First-principles data

- ZrO2 (Pbcn): DD-r2SCANH computed E_g 6.63 eV; vs expt.: ZrO2 (phase not stated): band gap = 5.8 eV
- H2Ca2O3 (P-3m1), uniaxial [11-20] strain of -0.8%: DFT-HSE06 computed E_g 5.68 eV
- HgMg5Se4Te2 (P3m1): DD-RSH-CAM computed E_g 1.73 eV
- rubidium lead trichloride (I4/mcm): DFT-r2SCAN computed E_g 2.77 eV
- FeOI (P2/c): r2SCAN+rVV10 computed E_g 0.52 eV
- MgCrF5 (C2/c), FM configuration: DFT-HSE06 computed E_g 4.84 eV
- Pd2Se (P63/mmc): r2SCAN+rVV10 computed E_g 0.00 eV; vs expt.: Pd2Se (phase not stated): band gap = 0 eV (a metal, no gap)
- Ag2Cu3 (R-3m), constrained to the Rh2Cu3 lattice: HSEsol computed E_g 0.00 eV
- Fe3SnGe (R-3m), spins parallel: DFT-HSE06 computed E_g 0.00 eV
- magnesium sulfide (Cmcm): DD-RSH-CAM computed E_g 4.70 eV
- Rb2MnBr4 (Fmmm), uniaxial [001] strain of -1%: PBEsol+DMFT computed E_g 3.83 eV
- C3H5N9 (P-1), at 1.5 GPa: HSE06+D3(BJ) computed E_g 4.43 eV
- Ta8CoPd3 (P4/mmm): DFT-r2SCAN computed E_g 0.00 eV
- NaCl-type mercury selenide, at 3 GPa: HSE12s computed E_g 0.00 eV; vs expt.: HgSe (F-43m) at ambient pressure: band gap = 0.0 eV (zero-gap material)
- Sn2Ge2SSe3 (Cmmm): HSE03 computed E_g 0.00 eV
- Ni2Ag2Cu3Al3 (Cm): DFT-r2SCAN computed E_g 0.00 eV